Computed values

| Crystal | Space group | Case | Method | Calculated band gap [eV] |
|---|---|---|---|---|
| Ni3Pt4Cu | P4/mmm | at 10 GPa | HSE06 hybrid DFT | 0.00 |
| Sn3NbN | Pm-3m | - | HSE06 hybrid DFT | 0.00 |
| Ca3MgZn3 | Imm2 | - | HISS | 0.00 |
| ordered Ag2In0.5Ga0.5 | Cmcm | -1% biaxial strain in the (100) plane | r2SCAN meta-GGA | 0.00 |
| Ge2Sn3ZnO6 | P4mm | - | HSE06 hybrid DFT | 1.31 |
| MnAuCoGe | F-43m | on the lattice of MnRhCoGe | r2SCAN meta-GGA | 0.00 |
| CdPb4Se5 | I4/mmm | on the lattice of CdSn4Se5 | DFT (PBEsol) | 0.00 |
| Zr3Co2Cu | P4/mmm | +1% biaxial strain in the (001) plane | DFT-LDA | 0.00 |